Computed values

Q: What does r²SCAN+rVV10 with HSE06 band edges give for SrO-terminated cubic perovskite-type SrTiO3(001) with a Rh(111) overlayer?
A: The Schottky barrier Φn is 1.38 eV.